Simulation summary

| crystal | symmetry | theory | polycrystalline Poisson's ratio ν (Hill average) | v<sub>L</sub> (polycrystal) [km s⁻¹] | v<sub>t</sub> (polycrystal) [km s⁻¹] | Debye temperature Θ<sub>D</sub> from the average sound velocity [K] |
|---|---|---|---|---|---|---|
| RhAl<sub>3</sub> | Pm-3n, No. 223 | DFT-r2SCAN | 0.233 | 7.308 | 4.312 | 584.3 |